First-principles data

CaYIr4 (F-43m) (+1% biaxial strain in the (001) plane) was studied in PET-OMat-S (machine-learned potential), where its lowest optical phonon at the zone centre (negative if imaginary) equals 47.91 cm⁻¹.
Within rigid-ion Morse (force field), Mg3ZnO4 (P3m1) (+1% uniaxial strain along [0001]) is found to have a volume of 12.0 Å³ per atom.